Simulation summary

Q: What does rSCAN give for Ag1 Cs1 Te1 [P-6m2]?
A: The theoretical minimum direct band gap is 0.941 eV.